DFT results

Formula	Symmetry	Method	Remark	Result
F-43m InAs (110)/F-43m AlAs (100) interface	-	r2SCAN+rVV10	-	separation work 1.07 J/m2; shortest distance across the interface 2.42 Å; dipole-induced potential shift at the interface -0.929 eV
trigonal CaMg5As4	P-3m1	r2SCAN	-	net spin moment 0.0 μ_B/atom
bilayer ScAgP2S6	-	r2SCAN+rVV10	-	interfacial normal stiffness 41.0 GPa/nm; tangential stiffness 14.5 GPa/nm; vertical distance between the layers' facing surface atoms 3.14 Å
tetragonal ScTi2Ga4	I4/mmm	r2SCAN	-	computed bandgap energy 0.0 eV
R-3m Ge4As2Te7 (0001)/R-3 SbI3 (0001) interface	-	r2SCAN+rVV10	-	separation work 0.253 J/m2; shortest distance across the interface 3.97 Å; dipole-induced potential shift at the interface 0.286 eV
P-3m1 Cs2PtC2 (10-10)/Fm-3m LiBr (110) interface, fit 2	-	r2SCAN+rVV10	-	separation work 0.179 J/m2; shortest distance across the interface 3.64 Å; dipole-induced potential shift at the interface -0.283 eV
P-1 Ca2V2O7 (001)/P-4m2 Ga2AsP (100) [zincblende (110)] interface	-	r2SCAN+rVV10	-	separation work 0.539 J/m2; shortest distance across the interface 2.00 Å; dipole-induced potential shift at the interface -1.21 eV
R-3 Pd20Te7 (01-12)/Imma MgB7 (010) interface	-	r2SCAN+rVV10 with HSE06 band edges	this method failed a lab check: a barrier's change between two metals on one substrate	n-type SBH 1.33 eV; p-type SBH 0.825 eV